Simulation summary

r²SCAN gives triclinic H6 Hg1 K2 Zn2 (P-1, No. 2) an electron mass 5° off the [011] direction of 0.21 m0, an effective mass of conduction electrons along a direction inclined 10° to the reciprocal lattice vector a* of 1.0 m0 and an electron mass 9° off the [01−1] direction of 17 m0.

r²SCAN gives SrPdRuO6 (P312) an abs(C_Q) for Ru of 70.4 MHz, a highest nuclear quadrupole resonance frequency of ruthenium of 19.4 MHz, a V_zz(O) of -8.20 ×10²¹ V/m², an electric field gradient asymmetry η at the oxygen nucleus of 0.81, an abs(C_Q) for O of 5.08 MHz and a highest nuclear quadrupole resonance frequency of oxygen of 1.39 MHz.

r²SCAN gives monoclinic Ni1 Rh6 Zn1 (C2/m, No. 12) a shear modulus μ of 117 GPa, a modulus of elasticity of 302 GPa, a transverse contraction ratio of 0.30, a D_calc of 11.5 g/cm^3, a bulk modulus under hydrostatic loading of 246 GPa and an A_U of 0.50.

r2SCAN+U gives Tl2Co(H2P2O7)2·2H2O (P-1) a site-averaged Co spin moment (incl. induced contributions) of 3 μ_B.

r²SCAN gives orthorhombic Ag1 Cu6 Ga6 (Immm, No. 71) a mean atoms-in-molecules (AIM) charge on Cu of -0.18 e, a mean atoms-in-molecules (AIM) charge on Ag of 0.06 e and a mean atoms-in-molecules (AIM) charge on Ga of 0.17 e.

r2SCAN+U+rVV10 predicts that NaMn3Cl8 (C2/m) has a shear modulus μ of 10.8 GPa, a modulus of elasticity of 27.5 GPa, a transverse contraction ratio of 0.27, a D_calc of 2.83 g/cm^3, a bulk modulus under hydrostatic loading of 18.0 GPa and an A_U of 3.0.

r2SCAN+rVV10 predicts that monoclinic La1 Np1 P4 Sr2 (P2/m, No. 10) has a P 3p electron count per atom (filled states) of 4.1 and a centroid of the occupied P 3p PDOS (E_F = 0) of -1.61 eV.

r2SCAN+rVV10 gives monoclinic Bi1 Cd1 I1 Se2 (C2/m, No. 12) a shear modulus μ of 18.2 GPa, a modulus of elasticity of 46.9 GPa, a transverse contraction ratio of 0.29, a D_calc of 6.91 g/cm^3, a bulk modulus under hydrostatic loading of 36.4 GPa and an A_U of 0.48.

r2SCAN shifted to the HSE06 gap gives trigonal Ba3 N8 Pu1 Re2 (P-3m1, No. 164) a zero-frequency electronic refractive index of 2.62, an electronic dielectric constant of 6.84, a 589 nm refractive index of 2.93, an optical anisotropy Δn in the long-wavelength limit of 0.131, a Δn(589 nm) of 0.145 and a direct absorption onset at α = 1 μm⁻¹ of 2.17 eV.

r2SCAN+U+rVV10 predicts that triclinic Cl6 Rb1 Ti1 Tl2 (P-1, No. 2) has a saturation magnetization of 0.039 T.

r²SCAN gives YMgRh (P-62m) an imaginary part of the interband dielectric function at 3 eV of 13 and an imaginary part of the interband dielectric function at 5 eV of 4.6.

r²SCAN predicts that monoclinic N6 Sc3 Y1 Zr2 (C2/m, No. 12) has an elastic stiffness constant C46 of -0.4 GPa.

r²SCAN predicts that Nb2AuIn (I4/mmm) has a N(E_F) with SOC of 0.67 per eV per atom.

r²SCAN predicts that SiO2 (C2/c) has an E_above_hull of 19 meV per atom, a cohesion energy of 6.45 eV per atom and a D_calc of 1.85 g/cm^3. Experiment gives SiO2 (hexagonal quartz-like) a density of 2.65 g/cm³. Experiment gives SiO2 (phase not stated) a cohesive energy of 445.8 kcal/mol, or 6.444 eV per atom (atomization enthalpy of polymeric solid).

r²SCAN gives monoclinic Fe2 Mn5 (C2/c, No. 15) a logarithmic volume derivative of the magnetic moment of 0.79 and a bulk modulus under hydrostatic loading of 90.8 GPa.

r²SCAN predicts that monoclinic Ca2 Cu1 O6 Ru1 (P2_1/c, No. 14) has an electron effective mass m* of 3.20 m0.

r²SCAN predicts that monoclinic Fe5 Ga2 Mn5 (C2/m, No. 12) has an atomic volume of 13.0 A^3/atom.

HSE06 gives rhombohedral F1 I2 La1 (R3m, No. 160) a theoretical smallest direct band-gap energy E_g,dir of 3.71 eV, a theoretical band gap with SOC of 3.35 eV and a theoretical direct gap E_g,dir with spin-orbit coupling included of 3.35 eV.

r2SCAN+U predicts that tetragonal As2 Fe1 O8 Tl1 (I-4m2, No. 119) has a m* of holes parallel to the (001) plane of 1.5 m0 and an effective mass of holes in the c direction of 8.0 m0.

r²SCAN gives orthorhombic Mg2 Sc1 Zr4 (Cmmm, No. 65) an atomic volume of 23.8 A^3/atom.

r²SCAN gives orthorhombic Co1 In2 Sn1 (Cmcm, No. 63) a plasma frequency ω_p of 4.13 eV, a √⟨v_F²⟩ of 6.33 ×10⁵ m/s, a figure of merit ρ_0λ of 20.4 ×10⁻¹⁶ Ω m², a minimum plasma frequency of 3.74 eV, a ħω_p (max) of 4.50 eV and an electrical resistivity times electron mean free path (ρ·λ) for transport along the best axis of 19.2 ×10⁻¹⁶ Ω m².

r²SCAN predicts that Mg7Al13 (P-3m1) has an Al 3p electron count per atom (filled states) of 2.6 and a centroid of the occupied Al 3p PDOS (E_F = 0) of -3.70 eV.

r2SCAN with spin–orbit coupling predicts that Rb5Au3O2 (Pbam) has an E_g (r2SCAN+SOC) of 0.99 eV.

r2SCAN+U gives FeAmTeO6 (P-31c) a saturation magnetization of 0.099 T.